Computed values

| Formula | Space group | Case | Functional | Remark | Result |
|---|---|---|---|---|---|
| tetragonal AlVAs$_{2}$Br$_{2}$ | No. 119 | (001) plane strained biaxially by +3% | MACE-MPA-0 (machine-learned potential) | - | strain energy per atom 14.51 meV atom⁻¹; half-trace of the in-plane stress tensor (compression negative) 3.111 GPa |
| tetragonal thallium indium telluride | No. 140 | sheared by +4.5% between the [100] and [001] axes | LDA | - | harmonic mean of the directional hole effective masses 0.426 m0 |
| tetragonal MgSn$_{3}$O$_{4}$ | No. 99 | - | rVV10 | without LO-TO splitting | maximum zone-center phonon frequency (no LO-TO splitting) 594 cm^-1 |
| H2InFeO4 | Pm | - | LDA | - | formation energy from the elements -1.52 eV/atom |